LaAgF4 (space group P4/mmm)
functional: r²SCAN
cell volume per atom: 15.9 Å³ per atom

Sn3Si2Ge (space group Imm2), -0.5% biaxial strain in the (001) plane
functional: HSE
remark: without LO-TO splitting
highest-frequency Γ mode without LO–TO splitting: 394 cm⁻¹

AlScGe2O7 (space group C2)
functional: GGA-PBEsol
m$_{e}$*: 0.42 mₑ

rhombohedral SrSb$_{2}$SnO$_{6}$ (space group R3, No. 146)
functional: MACE-MPA-0 (machine-learned potential)
arithmetic mean of the Voigt and Reuss shear moduli: 12.44 GPa
Hill-averaged Young's modulus: 33.33 GPa
elastic stiffness c11: 85.06 GPa
elastic stiffness c12: 51.08 GPa
elastic stiffness c13: 12.63 GPa
elastic stiffness c33: 36.53 GPa

BaMg2Cu2 (space group I4/mmm)
functional: GGA-PBEsol
wavenumber of the lowest-lying optical phonon at the Brillouin zone centre (negative if imaginary): 95.49 cm⁻¹

Au2Ag3 (space group I4/mmm), at 3 GPa
functional: EAM (force field)
cell volume per atom: 16.8 Å³ per atom

tetragonal ordered In$_{0.5}$Ga$_{0.5}$As$_{0.5}$Sb$_{0.5}$ (space group P4mm, No. 99), ε$_{biax}$ = -0.75% in the (001) plane
functional: r²SCAN
strain along the (001) plane normal: 0.500 %

tetragonal LaYSbC$_{2}$ (space group I4mm, No. 107)
functional: GGA-PBEsol
formation energy from the elements: 0.32 eV per atom